Calculated properties

We ran r2SCAN+rVV10 on RaGdCuSe3 (Cmcm) and found that its mean Bader atomic volume of radium is 30.3 Å³, its mean Bader atomic volume of gadolinium is 17.0 Å³, its mean Bader atomic volume of copper is 14.8 Å³ and its mean Bader atomic volume of selenium is 32.7 Å³.
We ran r2SCAN+U+rVV10 on C3H7MnNO6 (Pna21) and found that its mean Bader atomic volume of nitrogen is 14.9 Å³, its mean Bader atomic volume of hydrogen is 4.2 Å³, its mean Bader atomic volume of manganese is 10.1 Å³, its mean Bader atomic volume of carbon is 6.0 Å³ and its mean Bader atomic volume of oxygen is 15.7 Å³.
We ran DFT (r2SCAN) on Cr2Ni5Ir2 (P-1) and found that its mean Bader atomic volume of chromium is 9.7 Å³, its mean Bader atomic volume of nickel is 10.9 Å³ and its mean Bader atomic volume of iridium is 16.6 Å³.
When Ba6Ag3Ge5 (Cm) is calculated with DFT (r2SCAN), the mean Bader atomic volume of barium is 30.0 Å³, the mean Bader atomic volume of silver is 27.4 Å³ and the mean Bader atomic volume of germanium is 33.7 Å³.